HSE06-D3(BJ) predicts that the band of the umbrella of CH3 bonded to Si (3 modes per cell) at the reacting site after the step O-H* + SiMe3(NMe2) → O-SiMe3* + HNMe2 on α-quartz SiO₂(10-10) covered with vicinal silanols at a density of 7.6 nm⁻² (1.3 nm² supercell) (remark: such values missed their lab check in r2SCAN+rVV10; the product may have lower forms) has an intensity-weighted centroid of the harmonic frequencies of 1279 cm^-1.